At the r²SCAN+SOC level, the (100) surface of orthorhombic La-Cu-Ga compound La2Cu2Ga [Immm] (d_slab = 8.6 Å) shows a work function φ of 3.08 eV. According to HSE06, Ba5ZnCd5 [Amm2] has a calculated energy gap of 0.00 eV. According to PBEsol, a neutral Li interstitial in AmCl3 [P63/m] (24-atom cell, from the pure elements) (remark: doubtful) has an energy of formation of -2.93 eV. According to r²SCAN+rVV10, a nickel dopant on a cobalt site in tetragonal Y-Ti-Co compound YTi2Co2 [I4/mmm] (substitution level 1/10) has a density of states within about 0.4 eV of the Fermi energy of 0.751 states/eV per atom. At the BEEF-vdW level, a copper dopant on a nickel site (next to 8 Al and 6 Ni) in tetragonal Ru-Ni-Al compound RuNi3Al4 [P4/mmm] (substitution level 1/12) (remark: doubtful: it includes the strain energy of another functional's geometry) shows an energy of substitution of 0.82 eV. At the HSE06 level, triclinic RbCN5O2 [P1] shows a calculated widest gap in the density of states around E_F of 4.292 eV and a calculated energy of the lowest unoccupied state relative to the highest occupied state of 4.292 eV. At the HSE06 level, the (100) surface of tetragonal ordered Cd0.5Hg0.5S [P-4m2] (d_slab = 6.2 Å) shows a specific surface energy of 0.34 J m-2. According to HSE06, a selenium dopant on a chlorine site in cubic cesium sodium uranium chloride Cs2NaUCl6 [Fm-3m] (16.7% Se-doped) has a calculated energy of the lowest unoccupied state relative to the highest occupied state of 3.026 eV, a total spin moment m_s of the cell of 2 μ_B and a largest on-site spin moment of 2.099 μ_B. According to r2SCAN, the (11-20) surface of hexagonal strontium copper arsenide SrCuAs [P-6m2] (d_slab = 4.2 Å) has an ionization potential of 3.07 eV. According to r²SCAN+D3(BJ), the neutral bromine vacancy in a sheet of copper tin bromide Cu2SnBr6 (36-atom cell, chemical potentials of the pure elements) (remark: doubtful: it includes the strain energy of another functional's geometry) has an energy of formation of 1.78 eV. According to r2SCAN, the (110) surface of cubic francium nickel chloride Fr2NiCl6 [Fm-3m] (d_slab = 7.3 Å) has an EA of 5.80 eV. At the TM level, the neutral sulfur vacancy (site 1 of 2) in rhombohedral Y8GeP3S4 [R-3m] (32-atom supercell) shows a density of states within about 0.4 eV of the Fermi energy of 0.298 states/eV per atom. According to PBEsol, the (101) surface of tetragonal Cr-Fe compound Cr2Fe5 [I4/mmm] (d_slab = 8.4 Å) (remark: doubtful) has a density of states within about 0.2 eV of the Fermi energy of 0.948 states/eV per atom, a spin polarization ratio near the Fermi energy of -5.67 % and a largest on-site spin moment of 2.790 μ_B. According to r²SCAN+D3(BJ)+SOC, orthorhombic zirconium palladium germanide ZrPdGe [Pnma] has a volume of 16.9 Å³/atom. According to mTASK, a 2D form of tetragonal ZrOTe [P4/nmm] (2 layers thick) has an EA of 3.88 eV. At the r2SCAN level, the (100) surface of tetragonal Cr-Mn-Al compound CrMnAl [I4mm] (d_slab = 5.7 Å) (remark: doubtful: the cell's symmetry or starting geometry may have kept it from a lower structure) shows a density of states within about 0.2 eV of the Fermi energy of 0.559 states/eV per atom, a spin polarization ratio near the Fermi energy of 19.61 % and a largest on-site spin moment of 2.866 μ_B. According to PBEsol, orthorhombic W-Ag compound W5Ag [Cmmm] has a volume of 15.9 Å³/atom. At the PBEsol level, the (110) surface of tetragonal Sc-Ti-Ir compound Sc3TiIr4 [P4/mmm] (d_slab = 10.9 Å) shows a specific surface energy of 2.06 J m-2. According to HSE06, the neutral germanium vacancy (site 1 of 3) in tetragonal strontium magnesium palladium germanide Sr2MgPd3Ge4 [P-4m2] (30-atom supercell) has a density of states within about 0.4 eV of the Fermi energy of 0.408 states/eV per atom. At the vdW-DF2 level, the (100) surface of tetragonal Pd-Cu-In-Sn compound Pd2Cu2InSn [I4mm] (d_slab = 5.6 Å) shows a density of states within about 0.2 eV of the Fermi energy of 0.350 states/eV per atom. At the PBEsol level, the (010) surface of monoclinic palladium nickel germanide PdNiGe2 [P21/m] (d_slab = 3.5 Å) shows a calculated energy gap of 0.00 eV. According to MS-PBEl, monoclinic tin silicide Sn3Si4 [C2/m] has a density of states within about 0.4 eV of the Fermi energy of 0.028 states/eV per atom. According to r2SCAN, a lithium dopant on a magnesium site (next to 10 Mg and 2 Sb) in hexagonal Mg14SiSb [P-6m2] (7.14% Li-doped) (remark: doubtful: the average over energy may be far from the value at the Fermi level itself, and can even change the other way) has a density of states within about 0.4 eV of the Fermi energy of 0.341 states/eV per atom. At the LDA level, a neutral nickel-on-tin antisite defect in cubic U-Ni-Sn compound UNi4Sn [F-43m] (24-atom supercell) (remark: doubtful) shows a total spin moment m_s of the cell of 0.021 μ_B. According to r2SCAN, the (010) surface of monoclinic lanthanum ruthenium silicide LaRuSi2 [P21/m] (d_slab = 8.2 Å) has a mean nearest-neighbor separation of 2.550 Å, a height difference between the highest and lowest nuclei in the film of 6.263 Å and a shortest interatomic distance d_min of 2.326 Å. According to rMS-RPBEl, a silver dopant on a titanium site in cubic Ti-Cr compound TiCr2 [Fd-3m] (25% Ag-doped) has a density of states within about 0.4 eV of the Fermi energy of 0.994 states/eV per atom. According to LDA, HfTiSi2O8 [Immm] (remark: doubtful: it includes the strain energy of another functional's geometry) has a ΔH_f of -3.31 eV per atom. At the SOGGA level, triclinic Co8P8Te5Se3 [P1] shows an alloy formation enthalpy from the Pbca parent compounds CoPSe and CoPTe of 19.98 meV atom⁻¹. At the PBEsol level, the (101) surface of tetragonal lanthanum ruthenium antimonide LaRu2Sb2 [I4/mmm] (d_slab = 12.3 Å) shows a specific surface energy of 1.39 J m-2. At the PBEsol level, the (110) surface of tetragonal Ti-Ta-Mo compound Ti2TaMo3 [P4mm] (d_slab = 4.4 Å) shows a density of states within about 0.2 eV of the Fermi energy of 1.403 states/eV per atom. According to HSE06, a neutral Te interstitial in GeBiSbTe4 [P2] (28-atom cell, from the pure elements) (remark: doubtful: it includes the strain energy of another functional's geometry) has an energy of formation of 0.77 eV. At the r2SCAN level, the (100) surface of tetragonal magnesium silicide Mg3Si2 [P43212] (d_slab = 5.2 Å) shows a specific surface energy of 0.74 J m-2.